Computed values

We ran r²SCAN+rVV10 on one Ti atom on free-standing monolayer 1H-WSe2 with two neighbouring empty Se columns (where it lands, in a periodic sheet of 77 atoms) and found that its HOMO level, with the atom-side vacuum level as zero is -4.78 eV and its lowest unoccupied level relative to vacuum on the atom side is -4.27 eV.

When a shorted BaTiO3-based FeCAP (P4mm phase, (001) orientation) with Ag(001) electrodes (16 cation planes thick, ending in TiO2 below and BaO above, fcc Ag strained to fit the film, abrupt single-domain model, polarized toward the top interface) is calculated with PBEsol with a finer k-mesh on r²SCAN+rVV10 geometries (remark: the same calculation in HSE06 missed its lab check; carriers spilled into the film in r2SCAN+rVV10, so barriers and fields reflect a pinned band edge, not the interface), the φ_Bn at the interface where P points from the electrode into the film is -0.03 eV, the electron barrier Φ_e at the interface with positive bound polarization charge is -0.03 eV, the φ_Bp at the interface where P points from the electrode into the film is 1.86 eV and the hole Schottky barrier height with polarization pointing toward the interface is 1.85 eV.

When Ta on Hf's site in HfSiO4 [I41/amd] is calculated with HSE06 (remark: this method missed its lab check), the q_max (stable charge states) is 1 e and the q_min (lowest stable charge state) is -1 e.

When the gas-phase reaction Hf(CH3O)3Cp + cyclo[CH2SiH2CH2SiH2] → Hf(CH2SiH2CH2SiH2(cyclo[CHCHCHCHCH]))(CH3O)3 (second reactant: a molecular model of a carbosilane ring of two Si; surface modeled: a low-k organosilicate) is calculated with r²SCAN-D4//ωB97X-D3(BJ) (remark: not checked against measurements), the heat of reaction ΔH at 298 K is 34.4 kJ mol⁻¹.

We ran RPBE ΔSCF on r²SCAN+rVV10 geometries on an F atom (bonded to C, and to Ti of the surface; one of 2 alike) of intact adsorbed CF3COOH on bare TiN(100) (coverage 0.86 per nm²) (remark: not checked against measurements; at best metastable, as a reacted form is lower) and found that its F 1s core-electron binding energy shift (ΔCEBE) relative to F bound to C in an isolated CF3COOH molecule once the adsorbate-free substrate's work function is added is -2.83 eV.

We ran HSE06 on r²SCAN geometries on an O atom (bonded to 1 In and 2 Ga; 3.60 Å from the defect) at an O vacancy (charge 0; the missing O was bonded to 2 In and 1 Ga; nearest metals Ga at 1.5 Å, In at 1.7 Å, In at 2.7 Å, Ga at 3.1 Å and Ga at 3.2 Å) in amorphous In-Ga oxide (In:Ga = 1:1) (remark: such values missed their lab check; a learned potential made the glass) and found that its ¹⁷O quadrupole coupling constant (C_Q) is 5.01 MHz.

When an O atom (neighbours Ga at 1.83 Å (which has 4 O), Ga at 1.85 Å (4 O), Ga at 2.10 Å (5 O); 3.38 Å from the defect) at an O vacancy holding one H (charge +1; as H on metal; the missing O was bonded to 3 Ga; nearest metals Ga at 1.8 Å, Ga at 1.9 Å, Ga at 2.4 Å, Ga at 3.3 Å and Ga at 3.6 Å) in amorphous Ga2O3 is calculated with r²SCAN (remark: such values missed their lab check; a learned potential made the glass), the ¹⁷O quadrupole coupling constant (C_Q) is 4.87 MHz and the quadrupolar asymmetry is 0.45.

We ran r²SCAN+rVV10 on a Hf atom (in H2HfI2N; bonded to N and 2 I, and to 2 O of the surface) of the adsorbed product of the step O-HfI3* + NH3 → O-HfI2(NH2)* + HI (earlier: HfI4 binds at O-H and loses I as HI) on SiO2(101) (α-cristobalite, single SiOH: 4.9 nm⁻²) (adsorbed at an areal density of 0.61/nm²) (remark: the product may have lower forms) and found that its Hf–N bond length is 2.04 angstrom, its min. Hf-I bond distance is 2.72 angstrom, its max. Hf-I bond distance is 2.78 angstrom, its closest Hf–O contact distance to the surface is 1.92 angstrom, its largest Hf(adsorbate)–O(surface) bond distance is 2.38 angstrom and its z coordinate relative to the highest non-hydrogen atom of the slab without adsorbate is 1.3 angstrom.